Computed values

| compound | space group | functional | average volume per atom [Å3/atom] |
|---|---|---|---|
| CuAl2Se3I | Cm | hybrid DFT (HSE06) | 25.7 |
| intermetallic Ti5CuBi3 | P63/mcm | DFT (r2SCAN) | 18.7 |